First-principles data

compound & space group & case & theory & remark & result \\
\hline
amorphous Si3N4 surface with 4.3 NH2 nm⁻² and 4.3 NH nm⁻² & - & reaction [C4H10N]H* + Ru(EtCp)2 → [C4H10N]Ru(EtCp)* + EtCpH (Ru(EtCp)2 = bis(ethylcyclopentadienyl)ruthenium) at a full inhibitor layer of butylamine (bound by BuNH2 → C4H11N*; 1.7 per nm²), less one molecule per cell,, 1.16 nm² supercell, gas pressure 10 Pa & transition-state theory on ωB97M-V//r²SCAN+rVV10 & not checked against measurements; from a constrained structure, not a true saddle; its edge-sharing tetrahedra may be unusually reactive; one patch of a glass that a learned potential made; the final products' energy is unknown; the slab has a lower form; with estimated vibrations & log10 of the net rate per site in s⁻¹, ignoring competing reactions (150 °C) -48.7; log10 of the net rate per site in s⁻¹, ignoring competing reactions (250 °C) -39.7; log10 of the net rate per site in s⁻¹, ignoring competing reactions (350 °C) -33.5 \\
step in which adsorbed H2O and adsorbed F react to give adsorbed HF and adsorbed OH on Mo(321) & - & - & r²SCAN+rVV10//rev-vdW-DF2 & the same calculation in rev-vdW-DF2 missed its lab check & activation barrier from the separately adsorbed reactants 0.65 eV \\
rocksalt tin arsenide & - & monocrystalline with (001) top facet, current flow along [110], zero surface specularity & r²SCAN + a Boltzmann size-effect model & not checked against measurements; its bulk resistivity comes from a calculation that missed its lab check; the phonons aren't converged & thin-film resistivity at 295 K (5 nm thick) 14.1 μΩ cm; thin-film resistivity at 295 K (10 nm thick) 11.8 μΩ cm; thin-film resistivity at 295 K (20 nm thick) 10.6 μΩ cm \\
amorphous indium gallium zinc oxide with an atomic ratio of In:Ga:Zn = 2:1:1 & - & Ga atom (bonded to 4 O at 1.82 to 1.86 Å), quenched structure 5, no defects & HSE06 on r²SCAN geometries & such values missed their lab check; a learned potential made the glass & quadrupole coupling C_Q of ⁷¹Ga 19.5 MHz \\
dissociative (e,2e) reaction of gas-phase CClBrI leading to neutral CClBr and the I⁺ ion & - & - & B2GP-PLYP-D3(BJ)//ωB97X-D3(BJ) & not checked against measurements & thermochemical threshold energy at 0 K 12.03 eV \\
bare a-InGaZnO4 surface & - & C atom (bonded to H and 2 O) of intact adsorbed HCOOH, adsorbed at an areal density of 0.86/nm² & PBEsol ΔSCF on r²SCAN+rVV10 geometries & not checked against measurements; one small patch, and a learned potential made the glass; at best metastable, as a reacted form is lower; less sure, as electrons probably drifted into a level that the hole pulls down & core-level C 1s binding-energy shift (relative to C bonded to H and 2 O in gaseous HCOOH) -0.75 eV \\
electron-attachment-induced cleavage of vapor-phase GeCl3(NiPr2) into neutral GeCl2(NiPr2) and the atomic chlorine anion & - & - & r²SCAN-D4//ωB97X-D3(BJ) & not checked against measurements & thermochemical threshold energy at 0 K 0.06 eV \\
a-InGaO (In:Ga = 3:1) & - & Ga atom (bonded to 4 O; 3.66 Å from the defect) at interstitial H (charge -1; as a hydroxyl; nearest metals In at 2.7 Å, In at 2.7 Å, In at 2.7 Å, Ga at 2.8 Å and In at 3.2 Å) & HSE06 on r²SCAN geometries & such values missed their lab check; a learned potential made the glass; metals trap two of the electrons, and in HSE06 such forms are almost never as stable as charge +1; includes a lasting rearrangement of the glass & quadrupole coupling C_Q of ⁷¹Ga -18.0 MHz \\
bare Ru(0001) & - & inhibitor layer of p-toluidine (bound by toluidine → C7H8N* + ½ H2), 1.57 nm² cell & rev-vdW-DF2//r²SCAN+rVV10 & r2SCAN+rVV10 missed its lab check on layers' densities and losses & reaction energy per added molecule (from 0 to 0.6 per nm²) -2.58 eV; reaction energy per added molecule (from 0.6 to 1.3 per nm²) -2.44 eV; reaction energy per added molecule (from 1.3 to 1.9 per nm²) -2.36 eV; reaction energy per added molecule (from 1.9 to 2.5 per nm²) -0.12 eV \\
dangling bond of O3≡Si• type near the SiO2/Si0.75Ge0.25(110) interface (Si0.75Ge0.25 strained to Si) & - & 4.3 Å into the amorphous SiO2 from interface 2, total charge 0, reaction: Si• + H2 → Si-H + H & HISS & one path at one site in one model; the products have a lower arrangement; the same calculation in HSE06 missed its lab check & energy of the final state relative to the neutral dangling bond alone and H2 in the gas 0.43 eV \\
the product complex of the gas-phase ligand exchange MoI4 + Al(CH3)3 → Mo(CH3)I3 + Al(CH3)2I & - & triplet & ωB97X-D3(BJ) & - & Mo-I distance (bond that the reaction breaks) 2.80 Å; Mo-I Mayer bond order (bond that the reaction breaks) 0.68; Al-C distance (bond that the reaction breaks) 4.34 Å; Al-C Mayer bond order (bond that the reaction breaks) 0.00; Mo-C distance (bond that the reaction forms) 2.06 Å; Mo-C Mayer bond order (bond that the reaction forms) 1.20 \\
the gas-phase dissociation MgCp⁻ → Mg + Cp⁻ & - & - & ωB97M-V//ωB97X-D3(BJ) & not checked against measurements & dissociation energy at 0 K 0.98 eV \\
anatase (TiO2)_8 containing 4 substitutional Zr at Ti positions & - & SG P21, 1 SQS cell, unstressed, ideal-anatase axes a ≤ b & r²SCAN+rVV10 & this method missed its lab check; functionals disagree on how polar it is; the cell is polar, so this may be a frozen ferroelectric's response & soft-mode frequency along a 41 cm-1; soft-mode frequency along b 41 cm-1; soft-mode frequency along c 41 cm-1; soft-mode share of the ionic permittivity along a 0.12; soft-mode share of the ionic permittivity along b 0.12; soft-mode share of the ionic permittivity along c 0.11 \\
MgO in the rock-salt structure with Be occupying 4 of the 16 Mg sites in the cell & - & single quasi-random structure, (001) layer under +2% equibiaxial strain, sp. gr. P1 & DD-PBE0 on r²SCAN+rVV10 geometries & not checked against measurements & calculated band gap 7.71 eV \\
In2O3 (amorphous) & - & O atom (bonded to 3 In; 3.09 Å from the defect) at interstitial H (charge +1; as a hydroxyl; nearest metals In at 2.6 Å, In at 2.6 Å, In at 2.9 Å, In at 3.0 Å and In at 3.2 Å) & LAK on r²SCAN geometries & such values missed their lab check; a learned potential made the glass & quadrupole coupling C_Q of ¹⁷O -2.19 MHz \\
monoclinic hafnium oxide & - & substitutional Ag on the Hf site, q = -3 & r²SCAN & - & Bader charge of Hf (mean over 3 atoms 3.4 Å from the defect's centre) 2.64 e; Bader charge of Hf (mean over 2 atoms 3.5 Å from the defect's centre) 2.63 e; Bader charge of O (one atom 3.6 Å from the defect's centre) -1.29 e; Bader charge of Hf (one atom 3.9 Å from the defect's centre) 2.60 e; Bader charge of O (one atom 4.6 Å from the defect's centre) -1.36 e \\
nickel monosilicide & Pnma, No. 62 & native Ni interstitial & RPBE & not checked against measurements & effective formation energy (stoichiometric crystal at 300 °C) 1.22 eV \\
Al(Me-amd)Cl2* on mixed Al/Ni-terminated NiAl(110) & - & Me-amd: N,N'-dimethylacetamidinate & rev-vdW-DF2 & - & Al-N bond length within the adsorbate 1.91 Å; longest Al-Cl bond length within the adsorbate 2.24 Å \\
clean Cu(111) & - & reaction [CH3S]* + Ru(tmm)(CO)3 → [CH3S]Ru(tmm)(CO)2* + CO (Ru(tmm)(CO)3 = tricarbonyl(trimethylenemethane)ruthenium) at a full inhibitor layer of methanethiol (bound by MeSH → CH3S* + ½ H2; 6.1 per nm²), less one molecule per cell,, surface cell area 1.48 nm² & rev-vdW-DF2//r²SCAN+rVV10 & not checked against measurements; an unconfirmed saddle & transition-state energy (relative to the separated reactants) 1.13 eV; activation barrier (from the adsorbed state) 1.83 eV \\
2H-WS2 & P63/mmc & Nb on W's site, 2H polytype, at the measured lattice, charge -1, atom: S with 2 W at 2.40 Å and 1 Nb at 2.44 Å, 2.4 Å from the defect & r²SCAN & - & Bader charge of S (ground state) -0.74 e; change in the Bader charge of S (from the perfect crystal) -0.06 e \\
surface decomposition of CH3N* to CH2N* + H* on the Si termination of TiSi2(111) in the C54 phase & - & - & harmonic transition-state theory on optB88-vdW//rev-vdW-DF2 & the same calculation in rev-vdW-DF2 missed its lab check on barriers & log10 of the forward rate constant in s⁻¹ (200 °C) 1.3; log10 of the forward rate constant in s⁻¹ (300 °C) 3.3; log10 of the forward rate constant in s⁻¹ (400 °C) 4.7; log10 of the backward rate constant in s⁻¹ (300 °C, per site at unit coverages) 8.4 \\
the third transition state in the aqueous cleavage of the Si-Si bond of Si(OH)3-SiH3 (a cluster model of silicon) by F⁻ & - & 4 further explicit waters, etchant at 1 mol/L, associative path; at this point: H transfer & ωB97M-V/SMD//B3LYP-D4 & - & intrinsic atomic orbital charge on the central Si 1.97 e; intrinsic atomic orbital charge on the leaving Si -0.08 e \\
Si–O bond-breaking reaction of water with Si(OH)F2-OSiH3 (a cluster mimicking SiO2) promoted by aqueous ethane-1,2-diamine & - & 3 additional explicit H₂O, etchant at 1 mol L⁻¹, associative reaction path & ωB97M-V/C-PCM//B3LYP-D4 & this method missed its lab check; the change with temperature is unreliable & log10 of the Eyring rate per bond in s⁻¹ (80 °C, 1 mol/L of etchant) 4.9 \\
W-site Ti paired with a neighbouring Se vacancy in free-standing ML 2H-WSe2 & - & - & r²SCAN+rVV10 & - & most stable charge with Fermi level in mid gap -1 e \\
gaseous InMe(Me-amd) & - & name: (N,N'-dimethylacetamidinato)(methyl)indium & r²SCAN-D4//ωB97X-D3(BJ) & not checked against measurements & vertical ionization energy 6.49 eV; adiabatic ionization energy 5.51 eV; vertical electron affinity 0.61 eV; adiabatic electron affinity 1.16 eV; anion vertical detachment energy 1.46 eV \\
the transition state of the gas-phase silylation SiH2I2 + SiH4 → SiH3SiHI2 + H2 & - & singlet path & ωB97X-D3(BJ) & - & Si-H distance (shorter breaking bond) 1.63 Å; Si-H Mayer bond order (shorter breaking bond) 0.57; Si-H distance (longer breaking bond) 1.79 Å; Si-H Mayer bond order (longer breaking bond) 0.31; Si-Si distance (forming bond) 2.57 Å; Si-Si Mayer bond order (forming bond) 0.53 \\
Cu interstitial in a-Y2Si2O7 & - & charge state q = +1, arithmetic mean over cells & r²SCAN & a learned potential made the glass & Bader charge of Cu (at the start of migration) 0.66 e; net spin moment (at the start of migration) 0 μB; distance from Cu to its nearest atom (at the start of migration) 1.88 Å; strain energy of the glass (at the start of migration) 0.59 eV \\
amorphous In-Ga-Zn oxide (In:Ga:Zn = 1:1:2) & - & O atom (bonded to 2 In, 1 Ga and 1 Zn; 3.85 Å from the defect) at interstitial H (charge -1; as H on metal; nearest metals Zn at 1.7 Å, Ga at 1.7 Å, Zn at 2.9 Å, Zn at 3.0 Å and In at 3.3 Å) & LAK on r²SCAN geometries & such values missed their lab check; a learned potential made the glass; usually not the lowest form at this charge; includes a lasting rearrangement of the glass & quadrupole coupling C_Q of ¹⁷O 2.83 MHz \\
gaseous AlMe3(PH3) & - & name: trimethyl(phosphine)aluminium & ωB97M-V//ωB97X-D3(BJ) & not checked against measurements; the ion is at best metastable; a dipole-bound anion wouldn't show in this basis & adiabatic electron affinity -0.24 eV \\
reaction Ta(N(CH3)2)3(NH2)* → Ta(HN(CH3)2)(N(CH3)2)2(NH)* on N-terminated ε-TaN(10-11) & - & - & rev-vdW-DF2 & this method puts whole depositions too far uphill & reaction energy (each species adsorbed separately) -0.19 eV \\
2H-MoTe2 & P63/mmc & Ti on Mo's site & DD-RSH-CAM & this method missed its lab check & highest stable charge 0.00 e; lowest stable charge -2 e \\
gaseous BH(AsH3)⁻ & - & doublet, rearranged, anion of: (arsine)hydridoboron & ωB97X-D3(BJ) & - & Hirshfeld charge on the B atom -0.32 e; Hirshfeld spin population on the B atom 0.67 \\